DFT results

Formula	Case	Theory	Remark	Result
all-amorphous HfO2-on-InGa3Zn2O8 stack	Zn atom (bonded to 4 O at 1.93 to 2.07 Å; 6.7 Å into the amorphous InGa3Zn2O8 from the interface) in a stack	HSE06	one small model of the interface	q_IAO(Zn) in the ground state 1.54 e
one Cu atom on free-standing monolayer 1H-MoS2 with one Mo vacancy	-	rev-vdW-DF2 on r2SCAN+rVV10 geometries	not checked against measurements; the saddle is unconfirmed; leaving the opening costs more	cross-layer diffusion barrier starting at the landing site 0.02 eV
manganese at the Σ13 (510)[001] symmetric tilt boundary of face-centered cubic Cu	solute coverage of one atom per 0.98 nm²	PBEsol	the same calculation in r2SCAN missed its lab check	min E_seg vs. substitutional solute in bulk Cu (E_seg < 0: segregation favored) -0.41 eV
low-cristobalite SiO2(101) carrying 4.9 single silanol (≡Si–OH) sites per nm²	etch step (*O)3Si(CH3) + H(g) → (*O)3Si(CH2•) + H2(g) (H• taking H), A_cell = 1.63 nm²	transition-state theory on r2SCAN+rVV10	this method missed its lab check on barriers; semilocal DFT tends to lower or remove radicals' barriers	log10(r/s⁻¹) for barrier crossing per vacant site from the gas at 1 Torr and 25 °C 3.1; log10(r/s⁻¹) for barrier crossing per vacant site from the gas at 1 Torr and 250 °C 4.0; log10(r/s⁻¹) for barrier crossing per vacant site from the gas at 1 Torr and 600 °C 4.6
β-Si3N4(0001) surface with 6.0 NH2 and 6.0 NH groups per nm²	Hf atom (in C6H19HfN4; bonded to 3 N, and to 2 N of the surface) of the adsorbed product of the step N-Hf(NEtMe)3* + N2H4 → N-Hf(NEtMe)2(NHNH2)* + HNEtMe (earlier: Hf(NEtMe)4 binds at N-H and loses NEtMe as HNEtMe), adsorbate coverage of 0.67 per nm²	HSE06 ΔSCF on r2SCAN+rVV10 geometries	not checked against measurements; the product may have lower forms; less sure for a transition metal in a compound	Hf 4f7/2 core-level shift (CLS) referenced to Hf coordinated by 4 N in the free Hf(NEtMe)4 molecule -0.98 eV
adlayer of atomic Mo on Mo/Si-terminated tetragonal MoSi2(110)	slab cell with a surface area of 1.25 nm²	rev-vdW-DF2	not checked against measurements; lies above a mixture of thinner and denser layers in rev-vdW-DF2	E_form per adsorbate (mean, 3.2 nm⁻², μ_Mo = bulk Mo) 1.28 eV; E_form per adsorbate (mean, 5.6 nm⁻², μ_Mo = bulk Mo) 1.18 eV; E_form per adsorbate (mean, 7.2 nm⁻², μ_Mo = bulk Mo) 1.06 eV; E_form per adsorbate (mean, 8.8 nm⁻², μ_Mo = bulk Mo) 1.02 eV; E_form per adsorbate (mean, 11.2 nm⁻², μ_Mo = bulk Mo) 0.88 eV; E_form per adsorbate (mean, 12.8 nm⁻², μ_Mo = bulk Mo) 0.81 eV
gas-phase reaction SiCl3(CH2CH2CH3) + SiF(OH)(OSiH3)2 → SiCl2(CH2CH2CH3)(OSiF(OSiH3)2) + HCl	second reactant: a molecular model of a silanol beside a fluoride; surface modeled: silica	PW6B95-D3(BJ)//ωB97X-D3(BJ)	not checked against measurements	heat of reaction ΔH at 298 K -46.4 kJ mol⁻¹
amorphous In-Ga-Zn oxide (In:Ga:Zn = 1:1:4)	Zn atom (bonded to 4 O; 3.97 Å from the defect) at interstitial H (charge +1; as a hydroxyl; nearest metals Zn at 2.3 Å, Zn at 2.5 Å, Zn at 2.5 Å, In at 2.6 Å and Ga at 2.7 Å)	r2SCAN	such values missed their lab check; a learned potential made the glass; the sign means little, as η is near 1	C_Q (e²qQ/h) of ⁶⁷Zn -14.8 MHz; electric field gradient asymmetry parameter 0.93
underdense amorphous InGaZnO4 of density 4.75 g/cm³	O atom (neighbours Ga at 1.84 Å (which has 4 O), Ga at 1.89 Å (4 O), In at 2.25 Å (4 O), Zn at 2.44 Å (4 O); 2.61 Å from the defect) at an O vacancy holding two H (charge 0; as two H on metals; the missing O was bonded to 2 In and 1 Zn; nearest metals In at 2.1 Å, In at 2.5 Å, Zn at 2.5 Å, Zn at 2.6 Å and Zn at 3.7 Å)	r2SCAN ΔSCF	not checked against measurements; a learned potential made the glass	O 1s chemical shift in binding energy, referenced to the average of all O sites in the defect-free film 0.03 eV
the aqueous conversion of [Hf(NO3)(OH)(H2O)5]²⁺ (dodecahedral, singlet, ligand bound by 2 O) to [Hf(NO3)(OH)(H2O)6]²⁺ (tricapped trigonal prismatic, singlet, ligand bound by 2 O)	balanced by liquid water; ligand, in any protonation state: nitrate	r2SCAN-D4/SMD//B3LYP-D4 with no outer waters	not checked against measurements	standard Gibbs energy change at 25 °C 12.9 kJ mol⁻¹
regular O site near the interface between amorphous InGa3Zn2O8 and amorphous Al2O3 on top of it	5.2 Å into the amorphous Al2O3 from interface 1, total charge +1, reaction: O-H → H on another O, sought towards the channel's middle	r2SCAN + transition-state theory with a kT/h prefactor	one path at one site in one model; the reactants have a lower arrangement; not checked against measurements	lg(kf/s⁻¹), ZPE-corrected, at 125 °C 8.6; lg(kf/s⁻¹), ZPE-corrected, at 400 °C 10.6
a free-standing (-101) film of 5 cation layers cut from monoclinic (P21/c) HfO2	bare	r2SCAN+rVV10	not checked against measurements	out-of-plane distance between metal-ion layers 1 and 2, numbered from each free surface and averaged over the two 1.789 angstrom; out-of-plane distance between metal-ion layers 2 and 3, numbered from each free surface and averaged over the two 1.981 angstrom